First-principles data

vdW-DF3-opt1 run on Ta5W (space group P4/mmm) finished: density of electronic states g(E) within roughly 0.2 eV on either side of the Fermi level = 1.130 states/eV per atom
r2SCAN run on SrAu₆Ge (space group R3̄m, No. 166), (112̄0) facet, 13.7-Å-thick slab finished: density of electronic states g(E) within roughly 0.2 eV on either side of the Fermi level = 0.273 states/eV per atom
r2SCAN run on TiNiAl2 (space group P3m1), (11-20) surface, 5.6 Å film finished: surface energy per unit area = 1.49 J/m²
r2SCAN run on HfTiSi₂O₈ (space group Immm, No. 71), (010) facet, 9.4-Å-thick slab finished: theoretical bandgap = 1.29 eV
r2SCAN run on ThRuSi₃ (space group I4mm, No. 107) finished: density of electronic states g(E) within roughly 0.4 eV on either side of the Fermi level = 0.345 states/eV per atom
PBEsol run on ZrAgAl (space group I4mm, No. 107) (remark: without LO-TO splitting) finished: maximum zone-center phonon frequency (no LO-TO splitting) = 280 1/cm
MACE-MPA-0 (machine-learned potential) run on Y₆NiSiGe (space group P6̄, No. 174) finished: bulk modulus B_0 = 59 GPa
PET-OMat-S (machine-learned potential) run on MnNi₃ (space group I4/mmm, No. 139), (100) facet, 5.2-Å-thick slab (remark: not the ground state) finished: surface energy per unit area = 2.29 J/m²
HSE06 run on MgCd5Zn6S9Se3 (space group Cm), far pair finished: theoretical largest energy gap near the Fermi level = 1.795 eV, theoretical energy separation between the highest filled and lowest empty states = 1.795 eV
TM run on HfZrTaS6 (space group P312), sheet, 1 layer finished: density of electronic states g(E) within roughly 0.2 eV on either side of the Fermi level = 0.428 states/eV per atom
PET-MAD-S 1.6 (machine-learned potential) run on CaAuZn2Ge (space group I4mm), neutral Zn vacancy, 25-atom cell, from the pure elements finished: formation energy E_f = 1.20 eV
r2SCAN run on CaMnIrO4 (space group P2/m) (remark: doubtful: the cell and its end members may not have kept one structure) finished: ΔH_mix relative to Ca₂IrO₄ (Cmmm) and Mn₂IrO₄ (Cmmm) = -38.58 meV per atom
PET-MAD-S 1.6 (machine-learned potential) run on La3Ga4 (space group Immm) finished: average volume per atom = 26.3 Å3/atom
r2SCAN run on Cd₅ZnTe₆ (space group Pm, No. 6) finished: length of lattice vector a = 7.947 Å, b lattice parameter = 4.578 Å, lattice parameter c = 11.24 Å
PBEsol run on Sc₆CuTe₂ (space group P6̄2m, No. 189), neutral V(Sc) (11-fold site), 27-atom supercell finished: density of electronic states g(E) within roughly 0.4 eV on either side of the Fermi level = 1.168 states/eV per atom
r2SCAN run on Rh2PdZn3 (space group P4/mmm), (101) surface, 11.3 Å film finished: density of electronic states g(E) within roughly 0.2 eV on either side of the Fermi level = 0.472 states/eV per atom
rMS-RPBEl run on PbFe₂SnO₆ (space group Pmn2₁, No. 31) (remark: not the ground state) finished: density of electronic states g(E) within roughly 0.4 eV on either side of the Fermi level = 0.357 states/eV per atom, near-E_F spin polarization = -33.72 %, largest local magnetic moment (spin contribution) = 3.329 μ_B
r2SCAN+D3(BJ)-ATM run on trizinc divanadate (space group Cmce, No. 64), Ir(Zn) (site 2 of 2), substitution level 1/6 finished: substitutional energy = 3.77 eV
HSE06 run on AmP (space group Fm-3m), (110) surface, 8.0 Å film finished: magnetization M = 3.00 μB per atom
OFR2 run on Rb2NaAs (space group P63/mmc) (remark: doubtful: the gap is so narrow that the bands may be inverted) finished: electron effective mass m* = 0.11 m_e
PBEsol+U run on NaFeO₆I (space group P312, No. 149) finished: largest local magnetic moment (spin contribution) = 3.479 μ_B
LDA run on Pt2S3Se (space group P21/m), sheet, 2 layers finished: theoretical bandgap = 0.75 eV
PET-MAD-S 1.6 (machine-learned potential) run on Sn4PSe3 (space group I4/mmm), (100) surface, 11.6 Å film finished: surface energy per unit area = 0.24 J/m²
r2SCAN+D3(BJ) run on Ti3ZnC (space group R-3m) finished: density of electronic states g(E) within roughly 0.4 eV on either side of the Fermi level = 0.557 states/eV per atom
HSE06 run on Sc₂SiTe (space group R3̄m, No. 166), (101̄0) facet, 6.8-Å-thick slab finished: vacuum work function = 3.05 eV
SCAN+rVV10 run on Sn₇Ge₅Si₄ (space group P1, No. 1), neutral Sn(Ge) (next to 1 Ge and 3 Sn), 32-atom supercell finished: theoretical energy separation between the highest filled and lowest empty states = 0.000 eV
DSH run on zinc metasilicate (space group Ibam, No. 72) finished: theoretical largest energy gap near the Fermi level = 8.074 eV, theoretical energy separation between the highest filled and lowest empty states = 8.074 eV
PET-MAD-S 1.6 (machine-learned potential) run on TiCuSb (space group I4/mmm, No. 139) finished: ΔE_f = -0.30 eV per atom
SevenNet-0 (machine-learned potential) run on Cd₃Ga₂GeO₈ (space group Cm, No. 8), neutral V(Cd) (site 3 of 3), 28 atoms per supercell, pure elements as reference finished: formation energy E_f = 4.42 eV
HISS run on Zr₂Ni₃Sn₂ (space group R3m, No. 160), (112̄0) facet, 6.5-Å-thick slab (remark: doubtful: it includes the strain energy of another functional's geometry) finished: surface energy per unit area = 1.93 J/m²
r2SCAN run on NbSn₃S₈, Ta(Nb) in a sheet, substitution level 1/4 finished: vacuum work function = 5.74 eV
PBEsol+DMFT run on TaNbV₂N₄ (space group P6̄m2, No. 187), Ru(Ta), substitution level 1/4 finished: largest long-lived d-shell local moment in the paramagnetic state = 0.772 μ_B, maximum instantaneous local moment of a d shell = 1.711 μ_B